## the gas-phase dissociative ionization e⁻ + O2CH → HCO + O⁺ + 2 e⁻, parent molecule: the neutral radical of the formato ligand
PBE0-D3(BJ)//ωB97X-D3(BJ) results
remark: not checked against measurements
minimum energy thermochemically required for the reaction at 0 K: 18.23 eV

## the gas-phase dissociative electron attachment e⁻ + GeMeCl → GeCl⁻ + CH3
B2GP-PLYP-D3(BJ)//ωB97X-D3(BJ) results
remark: not checked against measurements
minimum energy thermochemically required for the reaction at 0 K: 1.43 eV

## dissociative electron ionisation of an isolated HfF4(NH3) molecule giving neutral HfF3(NH3), F⁺ and 2 outgoing electrons
B2GP-PLYP-D3(BJ)//ωB97X-D3(BJ) results
remark: not checked against measurements
minimum energy thermochemically required for the reaction at 0 K: 24.42 eV

## the gas-phase ion-pair formation e⁻ + Zr(OEt)3 → Zr(OEt)2⁺ + OEt⁻ + e⁻
PBE0-D3(BJ)//ωB97X-D3(BJ) results
remark: not checked against measurements
minimum energy thermochemically required for the reaction at 0 K: 9.12 eV

## gas-phase dissociative ionization e⁻ + NEtMe → NEt + CH3⁺ + 2 e⁻, parent molecule: ethylmethylaminyl radical
r2SCAN-D4//ωB97X-D3(BJ) results
remark: not checked against measurements
minimum energy thermochemically required for the reaction at 0 K: 13.08 eV

## gas-phase ion-pair formation e⁻ + WCl5(NEtMe) → WCl5⁻ + NEtMe⁺ (rearranged) + e⁻
B2GP-PLYP-D3(BJ)//ωB97X-D3(BJ) results
remark: not checked against measurements
minimum energy thermochemically required for the reaction at 0 K: 4.47 eV

## the gas-phase dissociative electron attachment e⁻ + Mo(O)EtCl → Mo(O)Et⁻ + Cl
B2GP-PLYP-D3(BJ)//ωB97X-D3(BJ) results
remark: not checked against measurements; a ground state's spin is unsure; spin-contaminated
minimum energy thermochemically required for the reaction at 0 K: 3.85 eV

## gas-phase dissociative ionization e⁻ + SiMe3Cl → SiMe2Cl + CH3⁺ + 2 e⁻
PBE0-D3(BJ)//ωB97X-D3(BJ) results
remark: not checked against measurements
minimum energy thermochemically required for the reaction at 0 K: 13.80 eV

## electron-impact ion-pair formation from gas-phase GeHI3 giving GeHI2⁺ and I⁻
CCSD(T)//ωB97X-D3(BJ) results
remark: not checked against measurements
minimum energy thermochemically required for the reaction at 0 K: 7.11 eV

## the gas-phase dissociative electron attachment e⁻ + GaMe(NCO) → Ga(NCO) + CH3⁻
CCSD(T)//ωB97X-D3(BJ) results
remark: not checked against measurements
minimum energy thermochemically required for the reaction at 0 K: 0.83 eV

## dissociative electron ionisation of an isolated CBr2I2 molecule giving neutral CBrI2, Br⁺ and 2 outgoing electrons
ωB97M-V//ωB97X-D3(BJ) results
minimum energy thermochemically required for the reaction at 0 K: 13.88 eV

## the gas-phase dissociative electron attachment e⁻ + Se(SiMe3)Cl → Se(SiMe3) + Cl⁻
CCSD(T)//ωB97X-D3(BJ) results
remark: not checked against measurements
minimum energy thermochemically required for the reaction at 0 K: -0.93 eV

## the gas-phase ion-pair formation e⁻ + Si(O)Me → SiMe⁺ + O⁻ + e⁻
CCSD(T)//ωB97X-D3(BJ) results
remark: not checked against measurements
minimum energy thermochemically required for the reaction at 0 K: 11.69 eV

## electron-impact ion-pair formation from gas-phase CFClBr2 giving CFBr2⁺ and Cl⁻
ωB97M-V//ωB97X-D3(BJ) results
remark: not checked against measurements
minimum energy thermochemically required for the reaction at 0 K: 7.57 eV

## gas-phase dissociative electron attachment e⁻ + MoO2Cl(OiPr) → MoOCl(OiPr)⁻ + O
ωB97M-V//ωB97X-D3(BJ) results
remark: not checked against measurements
minimum energy thermochemically required for the reaction at 0 K: 4.46 eV

## reaction IrFCl(g) + e⁻ → IrF⁻(g) + Cl(g)
ωB97M-V//ωB97X-D3(BJ) results
remark: not checked against measurements
minimum energy thermochemically required for the reaction at 0 K: 2.45 eV

## gas-phase dissociative electron attachment e⁻ + SnCl4(SMe2) → SnCl4⁻ + Me2S
PBE0-D3(BJ)//ωB97X-D3(BJ) results
remark: not checked against measurements
minimum energy thermochemically required for the reaction at 0 K: -1.94 eV

## gas-phase dissociative electron attachment e⁻ + HfEtCl → HfCl + C2H5⁻
r2SCAN-D4//ωB97X-D3(BJ) results
remark: not checked against measurements; the spin-orbit correction may lower a closed shell slightly too much
minimum energy thermochemically required for the reaction at 0 K: 3.33 eV

## dissociative electron ionisation of an isolated CH2FCF3 molecule giving neutral CF3CHF, H⁺ and 2 outgoing electrons, parent molecule: 1,1,1,2-tetrafluoroethane
CCSD(T)//ωB97X-D3(BJ) results
minimum energy thermochemically required for the reaction at 0 K: 17.95 eV

## gas-phase dissociative electron attachment e⁻ + C5F10O → i-C3F7⁻ + CF3CO, parent molecule: perfluoro(3-methyl-2-butanone)
ωB97M-V//ωB97X-D3(BJ) results
remark: not checked against measurements
minimum energy thermochemically required for the reaction at 0 K: 0.72 eV

## gas-phase ion-pair formation e⁻ + AlMe2(OMe) → AlMe2⁺ + OCH3⁻ + e⁻
CCSD(T)//ωB97X-D3(BJ) results
remark: not checked against measurements
minimum energy thermochemically required for the reaction at 0 K: 9.72 eV

## the gas-phase dissociative ionization e⁻ + IrH(CO)2 → Ir(CO)2⁺ + H + 2 e⁻
PBE0-D3(BJ)//ωB97X-D3(BJ) results
remark: not checked against measurements; a ground state's spin is unsure
minimum energy thermochemically required for the reaction at 0 K: 11.21 eV

## electron-impact ion-pair formation from gas-phase SiOF giving SiO⁺ and F⁻
PBE0-D3(BJ)//ωB97X-D3(BJ) results
remark: not checked against measurements
minimum energy thermochemically required for the reaction at 0 K: 11.85 eV

## gas-phase dissociative electron attachment e⁻ + SiCl3(NHtBu) → SiCl3⁻ + NHtBu
B2GP-PLYP-D3(BJ)//ωB97X-D3(BJ) results
remark: not checked against measurements
minimum energy thermochemically required for the reaction at 0 K: 1.63 eV